Calculated properties

According to r2SCAN+rVV10, the tetragonal Ba2Ca2Bi2O (2 1 0) surface [#139] (outermost layer Ba2Ca2Bi2O, subsurface Ba2Ca2Bi2O, from the bulk band edges) has an ionization energy of 3.35 eV.
According to r2SCAN, the triclinic ordered AgCd0.5Zn1.5GaS4 (0 1 0) surface [#1] (outermost layer Zn2S, subsurface S, from the bulk band edges) has an ionization energy of 6.29 eV.